Computed values

Within HSE06 on r2SCAN geometries, melt-quenched amorphous InGaZnO4 (quench rate 270 K/ps) (non-defective) (remark: such values missed their lab check, which had only other elements; a learned potential made the glass) is found to have a mean absolute ¹¹⁵In quadrupolar coupling constant C_Q averaged over 8 quenched samples of 223 MHz, a mean absolute C_Q(¹¹⁵In), min. of 8 quenched samples of 208 MHz, a highest per-sample mean magnitude of the ¹¹⁵In nuclear quadrupole coupling constant C_Q across 8 quenched samples of 239 MHz and a scatter (1σ) of the mean size of the quadrupole coupling C_Q of ¹¹⁵In (over 8 quenched samples) of 12 MHz.